Formula  Space group  Case  Theory  Result
triclinic ZrCl<sub>4</sub>  P-1, No. 2  S at the Cl position (S<sub>Cl</sub>) (2-fold site), 1 in every 24 substituted  PBE+D3(BJ)  M<sub>tot</sub> per cell 1.002 μ_B; maximum site-projected spin moment 0.482 μ_B
tetragonal Ir<sub>2</sub>Pd  I4/mmm, No. 139  -  optB86b-vdW  density of states N(E) averaged over approximately E<sub>F</sub> ± 0.4 eV 1.247 states/eV per atom